Compound  Case  Method  Remark  +2/+1 trap level above the valence band edge of amorphous HfO₂ [eV]
an O vacancy near the interface of amorphous HfO2 on amorphous Al2O3  5.0 Å into the amorphous Al2O3 from interface 1, at a site bonded to 3 Al  HISS  one site in one model; a metastable level in HSE06; includes a wider rearrangement of the stack; a lower state of another sort isn't counted; not converged with the cell's size; an unsure charge correction; a lower structure may be missing; the same calculation in HSE06 missed its lab check  4.53